First-principles data

crystal; system; functional; remark; result
amorphous 4:1:1 indium-gallium-zinc oxide; "In atom (bonded to 5 O; to 6 O without the defect; 2.45 Å from the defect) at an O vacancy (charge +2; the missing O was bonded to 2 In and 2 Ga; nearest metals Ga at 2.2 Å, In at 2.3 Å, In at 2.5 Å, Ga at 2.8 Å and Zn at 3.3 Å)"; HSE06 on r2SCAN geometries; "such values missed their lab check, which had only other elements; a learned potential made the glass; includes a lasting rearrangement of the glass"; ¹¹⁵In NMR quadrupolar coupling parameter C_Q 247 MHz
Ir(acac)3 adsorbed on Si-terminated IrSi(011) (axes b < a < c); acac: acetylacetonate; optB88-vdW//rev-vdW-DF2; the same calculation in rev-vdW-DF2 missed its lab check; "adsorbate binding energy (negative = attractive) -2.11 eV; reaction energy to form it from solid iridium and gaseous CH4, H2O and H2 14.57 eV"